| Crystal | Symmetry | System | Method | Remark | Result |
|---|---|---|---|---|---|
| Mg4CdSe5 | No. 156 | - | r²SCAN | - | r2SCAN electronic dielectric constant 4.60 |
| PuNi3-type NdIr3 (01-12) surface | - | - | r²SCAN | - | E_vac − EF 4.2 eV |
| Sr16Cr7VSb8O48 | No. 87 | - | r²SCAN+U | - | computed bandgap 1.3 eV |
| La3CuGeSe7 (10-10) surface | No. 173 | - | r²SCAN | - | surface energy σ 0.6 J/m2 |
| Fe5Zn3 (110) surface | No. 65 | - | r²SCAN | - | surface energy σ 1.9 J/m2 |
| B20 PtAl | P213 | interstitial B | r²SCAN | - | E_bind (single B interstitial) -2.37 eV; V(host + one B atom) − V(host) 9.9 Å³; net spin moment change of the simulation cell after inserting one boron atom 0.00 Bohr magnetons |
| Ti2P5O16 | No. 13 | - | r²SCAN | the magnetic order is undecided | maximum local moment m_max 0.37 Bohr magnetons; Js 0.04 T; min(E_non-FM) − EFM 0.0 meV per magnetic atom |
| MgSc2Si2O8 | P21/c | - | r²SCAN | - | volume per atom 12 A^3/atom |
| CdAsP | No. 92 | - | r²SCAN+rVV10 | - | area-weighted mean surface energy from the Wulff construction 0.69 J/m2; Wulff area fraction of the main facet family 23 %; degree of flatness of the equilibrium particle shape 1.08; elongation ratio of the Wulff shape 1; sphericity of the equilibrium crystal shape 0.95; formation energy of a 5 nm nanoparticle 0.013 eV per atom |
| AgFeMo2O8 | No. 13 | neutral vacant O site, O-rich conditions | r²SCAN+rVV10 | - | energy of formation 3.5 eV |
| C15 CaPd2 (210) surface | No. 227 | - | r²SCAN | - | surface energy σ 1.3 J/m2 |
| YSc2Sb | No. 86 | - | r²SCAN+rVV10 | - | E_f -0.7 eV per atom |
| Ti7TaC8 | No. 225 | - | r²SCAN | - | density 6.19 g/cm^3; energy above the convex hull of competing phases -2 meV/atom; E_coh 7.33 eV per atom; total density of states (TDOS) at EF 0.17 per eV per atom |
| Hf3TiO8 | No. 121 | - | r²SCAN+rVV10 | - | elongation ratio of the Wulff shape 1; degree of flatness of the equilibrium particle shape 1.13; Wulff area fraction of the main facet family 39 %; area-weighted mean surface energy from the Wulff construction 1.75 J/m2; formation energy of a 5 nm nanoparticle -3.566 eV per atom; sphericity of the equilibrium crystal shape 0.96 |
| Ag2CdSiTe2Se2 | No. 5 | - | r²SCAN | - | density 5.61 g/cm^3; energy above the convex hull of competing phases 55 meV/atom; E_coh 2.96 eV per atom |
| Ag2GaBO4 | I-4 | - | r²SCAN | - | B0 153 GPa |
| Ba3ZrIr2O9 | No. 194 | - | r²SCAN | - | O2 release energy 3.71 eV per molecule; first-step weight loss due to O2 release 4.3 % |
| HfZr (21-30) surface | No. 187 | - | r²SCAN | - | surface energy σ 1.9 J/m2 |
| Cu2CdSnTe3Se | Cm | - | the study of doping limits (r²SCAN, against HSE06's band edges) | - | upper limit of the Fermi level under n-type doping, measured down from the CBM 0.10 eV; p-type Fermi-level pinning energy above the valence-band maximum 0.02 eV |
| Co10Ge3O16 | No. 166 | - | HSE06 | - | magnetic moment 0.0 Bohr magnetons per atom |
| Sc2Ag2Zn15 | R-3m | (0001) surface | RPBE | on the ScZn3 side of (0001), next to Sc and Zn | DFT-RPBE energy of side-by-side CH4 dissociation products 0.55 eV |
| RbNi5Sb3 | Cmcm | - | r²SCAN | - | density 7.52 g/cm^3; energy above the convex hull of competing phases 72 meV/atom; E_coh 3.69 eV per atom; total density of states (TDOS) at EF 0.61 per eV per atom |
| La2CuSi2 | No. 12 | - | r²SCAN | - | E_f -0.7 eV per atom |
| GeSiS4 | No. 82 | - | an optimally tuned hybrid (PBE-based) | - | tuned fraction of short-range exact exchange 30.3 %; spatial spread of the Wannier orbital on which the hybrid functional is tuned 1.92 Å² |
| NiAs2O6 | No. 162 | - | r²SCAN, with faces that a learned potential relaxed and DFT didn't | - | formation energy of a 5 nm nanoparticle from MLIP-relaxed slabs (no DFT relaxation) -1.211 eV per atom |
| BaGeN2 | No. 64 | - | HSE06 | - | computed direct band gap 3.41 eV; computed SOC-corrected band gap 3.41 eV |
| Sr4Mg3Al5 | No. 194 | - | r²SCAN+rVV10 | - | modulus of rigidity 31 GPa; elastic modulus 74 GPa |
| La2Zr2O7 | Fd-3m | - | HSE06 | - | computed direct band gap 5.60 eV; computed SOC-corrected band gap 5.57 eV |
| Al2Ge2O7 | No. 15 | - | HSE06 | - | computed bandgap 5.6 eV |
| Na2ZrTe3 | No. 12 | - | r²SCAN+rVV10 | - | magnetic moment 0.0 Bohr magnetons per atom |
| FePt7N16 | R-3 | - | r²SCAN | - | volume per atom 9 A^3/atom |
| Ag2HgGeTe2S2 | No. 5 | - | a fit to the RPA's screening (on r²SCAN's bands) | - | inverse screening length 1.19 Å⁻¹ |